monoclinic HfO2(001) hydroxylated to 7.6 bridged OH groups/nm², surface Hf atom (bonded to 6 O, and to O of the adsorbate; 1.1 Å below the adsorbate-free surface's top heavy atom) beside reacted hexafluoroacetylacetone (enol) (split into C5HF6O2 (on Hf) and H (on O)), coverage 0.95 per nm² / PBEsol ΔSCF on r2SCAN+rVV10 geometries (remark: its lab check passed, but had no case like this; other products may be lower; less sure for a transition metal in a compound) / ΔBE(Hf 4f7/2) vs. the substrate peak 0.42 eV